DFT results

DFT (r2SCAN) run on Zn5Se4Te (space group R3m) finished: lowest ω_opt(Γ) (< 0 if imaginary) = 34.84 cm^-1, lattice thermal conductivity (κ_xx + κ_yy + κ_zz)/3 at room temperature = 11.78 W/m·K, basal-plane (⊥ c) lattice thermal conductivity at room temperature = 12.98 W/m·K, average κ_L at room temperature (isotopically pure) = 12.39 W/m·K
DFT (PBEsol) run on ZrTeH2 (space group No. 160) finished: lowest ω_opt(Γ) (< 0 if imaginary) = 159.9 cm^-1
GFN1-xTB (tight binding) run on Ge5Si3 (space group No. 160), under uniaxial strain of -1.2% in the [11-20] direction finished: lowest ω_opt(Γ) (< 0 if imaginary) = 48.01 cm^-1
DFT (PBEsol) run on BeO (space group No. 136), +4.5% equibiaxial strain in (110), other strain components zero finished: lowest ω_opt(Γ) (< 0 if imaginary) = 199.2 cm^-1, mean high-frequency relative permittivity = 3.084, orientationally averaged refractive index in the long-wavelength limit = 1.756; vs experiment: unstrained BeO (P63mc): electronic permittivity = 2.9 (from n squared); unstrained BeO (hexagonal, P63mc): refractive index = 1.72 (at 589 nm)